alpha-titanium nitride bromide (space group Pmmn) by r2SCAN+rVV10 -> computed electronic band gap 0.90 eV
Ag3FeO4 (space group C2/m) by r2SCAN+U -> V/N 12.8 Å^3/atom